Crystal	Symmetry	Case	Functional	Remark	Result	experimental value
TlCdInI3Br3	P1	-	DFT (LDA)	doubtful: it relaxed to a cell whose proportions differ from the given one's by over 8%	volume 33 Å³ per atom	-
SrLa2InN	P4/mmm	-	r²SCAN+SOC	-	volume 28 Å³ per atom	-
K3RbAg2Bi2	Pm	-	DFT (PBEsol)	doubtful	mean electronic relative permittivity 8.570; long-wavelength refractive index (mean over directions) 2.928	-
cesium hexachloroantimonate	R-3	-	DFT (PBEsol)	-	shear modulus (Hill average) 3.62 GPa; Young's modulus (Hill average) 9.39 GPa; elastic constant C11 11.42 GPa; elastic constant C12 4.27 GPa; elastic constant C13 4.16 GPa	-
Ba2MgAgAu4Zn4	C2/m	-	DFT (r2SCAN)	-	volume 22 Å³ per atom	-
TiAl3-type TaPd3	-	(001)-plane biaxial strain: -1.5%	DFT (r2SCAN)	-	strain normal to the (001) plane 1.555 %	-
Ta3Ir6CuAu2	Immm	-	optB88-vdW	doubtful: it includes the strain energy of another functional's geometry	energy of mixing from TaIr2Cu and TaIr2Au in the I4/mmm structure -0.351 meV/atom	-
Mg7CdO8	Cmmm	on the lattice of Mg7ZnO8	HSE06+BSE	-	refractive index at 589 nm with excitons 1.851	-
ZrRhPtAu	Pmmm	-	DFT (LDA)	-	volume 16 Å³ per atom	-
Y2Ag2ZnHgGa4	C222	-	HISS	-	density of states within about 0.2 eV of the Fermi level 0.275 states/eV per atom	-
BaY2Se3	P-3m1	-	DFT (PBEsol)	-	lowest optical phonon at the zone centre (negative if imaginary) 82.80 cm⁻¹	-
Br2ICl	C2/m	+3% biaxial strain in the (001) plane	HSE06+D3	doubtful: two programs disagree under rVV10	lowest optical phonon at the zone centre (negative if imaginary) -87.00 cm⁻¹	-
oxygen	Cmcm	-	r²SCAN+D3(BJ)	-	lattice constant c 3.002 Å; density 2.297 g/cm³	O2 (solid, Pm-3n): density 1.359 g/cm³ (54.36 K, solid at melting point)
AuZn5	P-62m	at 5 GPa	PET-OMAD-S (machine-learned potential)	-	lowest optical phonon at the zone centre (negative if imaginary) 87.52 cm⁻¹	-
In4N3P	Pm	-	DFT (r2SCAN)	-	lowest optical phonon at the zone centre (negative if imaginary) 63.06 cm⁻¹	-
NaAgF2	P63/mmc	-	DFT (PBEsol)	-	bulk modulus 62 GPa	-